Computed values

interstitial H in amorphous In2O3 (in cells of 150 atoms), mean across sites by DD-PBE0 (remark: a learned potential made the glass; not checked against measurements; leaves out levels buried in the valence band, so may be too shallow; some of its traps are shallow in r2SCAN, and may ionise in a larger cell) => filled Kohn-Sham defect level relative to the conduction band minimum (charge -1, as a hydroxyl beside two trapped electrons) -0.95 eV
H interstitial in 3:1:2 (In:Hf:Zn) amorphous In-Hf-Zn oxide, mean across sites by r²SCAN (remark: a learned potential made the glass; not checked against measurements; leaves out levels buried in the valence band, so may be too shallow; some of its traps are shallow in r2SCAN, and may ionise in a larger cell) => filled Kohn-Sham defect level relative to the conduction band minimum (charge -1, as a hydroxyl beside two trapped electrons) -0.55 eV